## hafnon (hafnium silicate), substitutional P impurity at the Si site (P_Si), charge 0, spin 1/2, about C2 symmetry, nucleus: Hf with 8 O at 2.11 to 2.30 Å, 3.01 Å from the atom with the most spin, mean of 2 alike
r2SCAN on HSE06 geometries results
remark: this charge is never the stable one; the isotropic part lacks core polarization
isotropic hyperfine coupling constant of ¹⁷⁷Hf: -4.21 MHz
¹⁷⁷Hf dipolar HFC A_dip (A∥ = A_iso + 2A_dip): 0.43 MHz

## S + Ca system (two neutral atoms in free space), ΔE = E_pair − ΣE_atom, lowest electronic state identified
scalar-relativistic r2SCAN results
remark: not checked against measurements
E_int at R = 0.45 Å: 995.1 eV
E_int at R = 0.5 Å: 748.3 eV
E_int at R = 0.6 Å: 456.3 eV
E_int at R = 0.7 Å: 299.4 eV
E_int at R = 0.8 Å: 198.0 eV
E_int at R = 0.9 Å: 126.8 eV

## bond scission in a free LaO(OH) molecule to form LaO and OH
B2GP-PLYP-D3(BJ)//ωB97X-D3(BJ) results
remark: not checked against measurements
energy required to break the bond at T = 0 K: 4.67 eV

## gaseous GeCl3(NHtBu)⁺, doublet, cation of: (tert-butylamino)trichlorogermane
ωB97X-D3(BJ) results
remark: the ion is at best metastable
vibrational zero-point energy: 3.889 eV